DFT results

Within optB88-vdW//rev-vdW-DF2, the ligand dissociation step Ru[C(CH2)3](CO)(ad) → Ru(CO)(ad) + C(CH2)3(ad) at the (10-15) face of Ru (tmm: trimethylenemethane) (remark: this method puts whole depositions too far uphill) is found to have an energy of reaction with all species adsorbed separately of 0.04 eV.

A surface Al atom (bonded to 5 O; 1.1 Å below the adsorbate-free surface's top heavy atom; one of 2 alike) beside reacted NF3 (split into NO (with O from the slab, with no bond to the surface) and 3 × F (on Al)) on bare α-Al2O3(0001) (coverage 0.73 per nm²) was studied in HSE06 ΔSCF on r2SCAN+rVV10 geometries (remark: its lab check passed, but had no case like this; its calibration, in a metal, may not carry over; other products may be lower), where its aluminum 2p3/2 ionisation energy referred to the adsorbate-free surface's vacuum level after calibration against a single measured line equals 78.70 eV.